[PBE0@PBE] ordered In0.5Ga0.5S0.5Se0.5, free-standing 2D crystal, +1% biaxial strain in its plane (remark: doubtful): electron affinity = 3.84 eV
[WC] ZrPtS2Se2, sheet (remark: doubtful): electron affinity = 5.27 eV
[PBE] CaI2, free-standing 2D crystal: electron affinity = 2.89 eV
[r2SCAN] NaInI4, free-standing 2D crystal: electron affinity = 4.70 eV
[PBE] InSbSeTe2, free-standing 2D crystal, +0.5% biaxial strain in its plane (remark: doubtful): electron affinity = 4.81 eV
[HSE06@PBE] O3Br, sheet: electron affinity = 6.83 eV
[LDA+SOC] As2Te3, free-standing 2D crystal, +1.6% biaxial strain in its plane: electron affinity = 4.64 eV
[PBEsol] CdI2, free-standing 2D crystal: electron affinity = 3.85 eV
[BLYP] InCl3, free-standing 2D crystal, on the lattice of InBr3: electron affinity = 5.14 eV
[PBEsol] WSSe, sheet, +1% uniaxial strain along a shortest lattice vector: electron affinity = 3.63 eV
[PBE] SnSb2S2Te2, sheet (remark: doubtful): electron affinity = 4.12 eV
[PBE] GaS, free-standing 2D crystal: electron affinity = 3.82 eV
[PBEsol] Zr2SSe3, sheet: electron affinity = 5.24 eV
[HSE06] GeS, free-standing 2D crystal, on the lattice of GeSe: electron affinity = 3.30 eV
[HSEsol] CrCl3, free-standing 2D crystal, on the lattice of CrBr3: electron affinity = 5.17 eV
[HSEsol] ordered W0.5Mo0.5Se2, free-standing 2D crystal: electron affinity = 3.55 eV
[revPBE] HfSn3S4Se4, free-standing 2D crystal (remark: doubtful): electron affinity = 5.61 eV
[HSE06@PBE] Hf2ZrS2Se4, free-standing 2D crystal, -2% biaxial strain in its plane: electron affinity = 4.75 eV
[PBEsol] CaMg2Br6, free-standing 2D crystal: electron affinity = 2.79 eV
[PBEsol] Sn2GeS6, free-standing 2D crystal: electron affinity = 5.37 eV
[PBEsol+D3(BJ)] Sn2SbPCl2, free-standing 2D crystal (remark: doubtful): electron affinity = 4.41 eV
[HSE06] Hf2TiS3Se3, free-standing 2D crystal: electron affinity = 4.99 eV
[LAK] SbAsN2, free-standing 2D crystal: electron affinity = 2.75 eV
[PBE] ordered Hg0.5Zn0.5Cl2, free-standing 2D crystal, +3% uniaxial strain in its plane, at right angles to a shortest lattice vector: electron affinity = 5.00 eV